DFT results

Calculations on a neutral missing Al atom (VAl) (site 2 of 2) in monoclinic In₃GaAl₂P₆ in No. 6 (24-atom cell, from the pure elements) with r2SCAN meta-GGA yield a formation energy of 5.3 eV.
Calculations on a neutral Fe-on-La antisite defect (FeLa) in rhombohedral NaLa₂FeO₆ in No. 148 (30-atom cell, from the pure elements) with r2SCAN+rVV10 yield a formation energy of 7.0 eV.
Calculations on a neutral missing Hg atom (VHg) (next to 3 S and 1 Se) in trigonal CdHgSSe in No. 156 (36-atom cell, from the pure elements) with HSE06 hybrid DFT (remark: doubtful: it includes the strain energy of another functional's geometry) yield a formation energy of 3.3 eV.
Calculations on a neutral interstitial Cu atom (Cuᵢ) in cubic Rb₂NaRuF₆ in No. 225 (30-atom cell, from the pure elements) with DFT-LDA (remark: doubtful: it includes the strain energy of another functional's geometry) yield a formation energy of 3.0 eV.
Calculations on a neutral missing Pb atom (VPb) (site 3 of 4) in monoclinic Pb₄Sn₃S₇ in No. 8 (42-atom cell, from the pure elements) with PET-MAD-S 1.6 (machine-learned potential) yield a formation energy of 1.0 eV.
Calculations on a neutral missing Ba atom (VBa) in orthorhombic BaCaZnSe₃ in No. 63 (36-atom cell, from the pure elements) with DFT (PBEsol) yield a formation energy of 6.5 eV.
With DFT (PBEsol), we obtain for a neutral missing Ta atom (VTa) (site 2 of 2) in tetragonal Ta₃Nb₅ in No. 123 (32-atom cell, Nb-rich) a formation energy of 3.0 eV.
Calculations on a neutral missing Y atom (VY) in tetragonal Y₂AgCu₄Ga₃ in No. 115 (30-atom cell, from the pure elements) with BEEF-vdW (remark: doubtful: it includes the strain energy of another functional's geometry) yield a formation energy of 3.4 eV.